First-principles data

We ran r2SCAN on La<sub>2</sub>Pd<sub>9</sub>Y (No. 123) and found that its resistivity × MFP, worst axis is 31.3 ×10⁻¹⁶ Ω m².
When Ba<sub>2</sub>MnO<sub>6</sub>Po (No. 225) is calculated with r2SCAN+U, the volume per atom is 14.2 Å³ per atom.
When LuTc4Ge2 (Cmmm) is calculated with r2SCAN, the wavelength of the dip in R(λ) is 690 nm and the reflectance at the local minimum of the reflection spectrum is 47 %.
We ran r2SCAN+rVV10 on Na2CeThTe4 (P2/m) and found that its Ce 5d orbital occupancy per atom is 1.9, its Ce 4f orbital occupancy per atom is 1.3, its barycentre of the filled part of the Ce 4f band referenced to the Fermi energy is -0.87 eV, its Th 6d orbital occupancy per atom is 2.6, its Th 5f orbital occupancy per atom is 0.5 and its barycentre of the filled part of the Th 5f band referenced to the Fermi energy is -2.85 eV.
We ran r2SCAN on Pd<sub>8</sub>Sc<sub>3</sub>Sn<sub>4</sub>Y (No. 166) and found that its calculated energy gap including spin-orbit interaction is 0.00 eV.
We ran r2SCAN on SrPd2In2 (I4/mmm) and found that its mean Bader charge on strontium atoms is 1.43 e, its mean Bader charge on palladium atoms is -0.89 e and its mean Bader charge on indium atoms is 0.18 e.
When rhombohedral K4Ce3BiSe8 (potassium cerium bismuth selenide) (R-3m, #166) is calculated with r2SCAN+rVV10, the mean Bader atomic volume of potassium is 21.6 Å³, the mean Bader atomic volume of cerium is 21.5 Å³, the mean Bader atomic volume of bismuth is 24.2 Å³ and the mean Bader atomic volume of selenium is 39.8 Å³.
When C<sub>18</sub>H<sub>18</sub>INOS (No. 2) is calculated with r2SCAN+rVV10, the mean Bader charge on carbon atoms is 0.09 e, the mean Bader charge on hydrogen atoms is 0.07 e, the mean Bader charge on oxygen atoms is -1.16 e, the mean Bader charge on nitrogen atoms is -1.30 e, the mean Bader charge on sulfur atoms is 0.35 e and the mean Bader charge on iodine atoms is -0.72 e.
When O<sub>6</sub>PmRa<sub>2</sub>Sb (No. 225) is calculated with HSE06 (remark: 4f levels left out), the calculated min. direct gap is 5.35 eV, the calculated energy gap including spin-orbit interaction is 5.34 eV and the calculated smallest same-k valence-to-conduction gap with SOC is 5.34 eV.
When C<sub>10</sub>H<sub>6</sub>Ag<sub>2</sub>N<sub>10</sub>O<sub>6</sub> (No. 15) is calculated with r2SCAN+rVV10 shifted to the HSE06 gap, the calculated absorption edge offset above E<sub>g</sub> is 0.09 eV, the direct absorption edge (α = 10 μm⁻¹) is 3.15 eV, the α at 589 nm (direct transitions only) is 2.3 per μm and the ideal PCE at 0.5 μm absorber thickness (direct transitions only) is 21.0 %.
When Ca<sub>3</sub>F<sub>8</sub>K<sub>2</sub> (No. 12) is calculated with r2SCAN, the CBM effective mass is 0.65 m_e.
We ran r2SCAN on MoPt<sub>2</sub> (No. 139) and found that its DOS at E<sub>F</sub> with SOC is 0.64 per eV per atom.